Calculated properties

charge-compensated Gd-doped tetragonal HfO2 (P42/nmc) with Gd on 6.25% of cation sites and vacancies on 1.56% of O sites, clamped to the polar phase's (001) plane at +1% biaxial strain, in its own lowest orientation, one quasi-random Hf30Gd2O63 cell by r²SCAN (remark: not checked against measurements; the tetragonal cell is distorted, and is tetragonal only on average) -> pseudocubic lattice parameter, shortest axis 5.100 Å, intermediate pseudocubic lattice constant 5.184 Å, longest pseudocubic lattice parameter 5.320 Å